crystal; case; functional; remark; ΔE_seg of Y from the middle of the slab (favorable if < 0) [eV per Y]
polar o-phase (Pca21) Hf0.5Zr0.5O2 (001) film with 6 layers of metal ions and vacuum on both sides; polar axis c, Hf and Zr in alternate planes, 1×2 cell, with 2 × (OH⁻ added on the positive face and H⁺ added on the negative face), doped with 1 Y for Hf and 1 interstitial H per 53 Å² cell, dopants in the outermost cation layer at the polarization's positive face; PBEsol on r²SCAN+rVV10 geometries; "the same calculation in r2SCAN+rVV10 missed its lab check; includes a lasting rearrangement of the host"; -1.025